Calculated properties

* Ru4Ir4Co in I4/mmm: vdW-DF2 density of states within about 0.2 eV of the Fermi energy 0.935 states/eV per atom
* HfSnS3Se in P-1: HSE06+D3(BJ) calculated maximum bandgap in the neighbourhood of the Fermi energy 1.222 eV, calculated E_LUMO − E_HOMO 1.222 eV
* monoclinic Al2Sc3YN6 in C2/m, no. 12, neutral Y-on-Sc antisite defect (site 2 of 2), 36-atom simulation cell, with respect to the elemental phases: r²SCAN+rVV10 E_form 0.90 eV
* Ba4CaZn, (101) film, about 8 Å thick (on the ordered crystal's own axes), with Sr for the outermost Ba: PBEsol mean nearest-neighbor separation 3.484 Å
* orthorhombic Al6NiRu3 in Amm2, no. 38, (010) slab, 6.5-Å-thick slab: HSE06 calculated band gap Eg 0.00 eV
* hexagonal CrMo2VN4 in P-6m2, no. 187: HSE03 density of states within about 0.4 eV of the Fermi energy 0.385 states/eV per atom
* Ti2AgAl3 in R-3m, Sn substituting for Al, 1 in 12: HSE06 substitutional energy 0.97 eV
* spinel Ga2MgO4: HSE06 compression modulus 189 GPa [experiment: bulk modulus = 192 GPa (spinel, single crystal, 298 K, calculated from measured stiffnesses)]
* trigonal CaMg2PBi in P3m1, no. 156, (11-20) slab, 4.5-Å-thick slab: r²SCAN+D4 ionization potential (IP) 4.55 eV
* Nb2CSb in R-3m: PET-MAD-S 1.6 (machine-learned potential) cell volume per atom 16.0 A^3/atom
* rhombohedral HfLa2MgO6 in R-3, no. 148, (11-20) slab, 8.6-Å-thick slab: HSE06 calculated band gap Eg 5.00 eV
* orthorhombic Pt2RhB in Pmmn, no. 59, neutral Pt-on-Rh antisite defect, 32 atoms/cell: BEEF-vdW density of states within about 0.4 eV of the Fermi energy 0.665 states/eV per atom
* Na2SrSnI6 in R3, Hg substituting for Na (site 2 of 2), 1 in 6: PBEsol (remark: doubtful: the moment doesn't fit the electron count, so bands are partly filled on this k-mesh) total spin magnetic moment of the cell 0.777 μ_B, max. atomic spin moment ms 0.283 μ_B
* hexagonal Pd6SrSb4 in P-6m2, no. 187, neutral Pd-on-Sb antisite defect (9-fold site), 33 atoms/cell: GAM density of states within about 0.4 eV of the Fermi energy 0.550 states/eV per atom
* monoclinic NiCo6Ti5 in C2/m, no. 12, neutral Co-on-Ti antisite defect (site 1 of 3), 24 atoms/cell: HSE06 density of states within about 0.4 eV of the Fermi energy 0.292 states/eV per atom, DOS spin polarization near EF 47.07 %, total spin magnetic moment of the cell 13.24 μ_B, max. atomic spin moment ms 2.272 μ_B
* triclinic Zr3Lu4O12 in P1, no. 1: PBEsol static relative permittivity 21.5